Simulation summary

crystal	symmetry	theory	result
Be2GeSiN4	I-4	r2SCAN meta-GGA	strongest Raman line 697 cm-1; strongest Raman line percent of area 66; strongest Raman line efficiency 260 ×10⁻⁹ per cm per sr; total Raman efficiency 390 ×10⁻⁹ per cm per sr; mean electronic permittivity 4.59
Ba3Y2O6	I4/mmm	r2SCAN meta-GGA	strongest Raman line 571 cm-1; strongest Raman line percent of area 30; strongest Raman line efficiency 77 ×10⁻⁹ per cm per sr; total Raman efficiency 260 ×10⁻⁹ per cm per sr; mean electronic permittivity 3.86
GaAl7N8	Cm	r2SCAN meta-GGA	strongest Raman line 611 cm-1; strongest Raman line percent of area 19; strongest Raman line efficiency 23 ×10⁻⁹ per cm per sr; total Raman efficiency 120 ×10⁻⁹ per cm per sr; mean electronic permittivity 4.34
3R-MoSeS	#160	r2SCAN+rVV10 and r2SCAN	strongest Raman line 296 cm-1; strongest Raman line percent of area 67; strongest Raman line efficiency 3700 ×10⁻⁹ per cm per sr; total Raman efficiency 5500 ×10⁻⁹ per cm per sr; mean electronic permittivity 12.62
Ag3AsSe3	#161	r2SCAN meta-GGA	strongest Raman line 241 cm-1; strongest Raman line percent of area 44; strongest Raman line efficiency 7900 ×10⁻⁹ per cm per sr; total Raman efficiency 18000 ×10⁻⁹ per cm per sr; mean electronic permittivity 8.93
V2Bi4O11	#8	r2SCAN meta-GGA	strongest Raman line 937 cm-1; strongest Raman line percent of area 9; strongest Raman line efficiency 240 ×10⁻⁹ per cm per sr; total Raman efficiency 2600 ×10⁻⁹ per cm per sr; mean electronic permittivity 5.14
CdMgGe2P4	#82	r2SCAN meta-GGA	strongest Raman line 314 cm-1; strongest Raman line percent of area 27; strongest Raman line efficiency 1100 ×10⁻⁹ per cm per sr; total Raman efficiency 3900 ×10⁻⁹ per cm per sr; mean electronic permittivity 9.50
Heusler MnNi2Ge	#225	r2SCAN meta-GGA	strongest Raman line 148 cm-1
SrZnAsO5H	#19	r2SCAN meta-GGA	strongest Raman line 808 cm-1; strongest Raman line percent of area 30; strongest Raman line efficiency 150 ×10⁻⁹ per cm per sr; total Raman efficiency 510 ×10⁻⁹ per cm per sr; mean electronic permittivity 3.19
Al2GaCu3Se6	#5	r2SCAN meta-GGA	strongest Raman line 185 cm-1; strongest Raman line percent of area 46; strongest Raman line efficiency 4300 ×10⁻⁹ per cm per sr; total Raman efficiency 9300 ×10⁻⁹ per cm per sr; mean electronic permittivity 7.70
AlCdCuS3	#8	r2SCAN meta-GGA	strongest Raman line 262 cm-1; strongest Raman line percent of area 39; strongest Raman line efficiency 1300 ×10⁻⁹ per cm per sr; total Raman efficiency 3300 ×10⁻⁹ per cm per sr; mean electronic permittivity 6.07
GaAuTi	#216	r2SCAN meta-GGA	strongest Raman line 229 cm-1; strongest Raman line percent of area 69; strongest Raman line efficiency 17000 ×10⁻⁹ per cm per sr; total Raman efficiency 25000 ×10⁻⁹ per cm per sr; mean electronic permittivity 22.30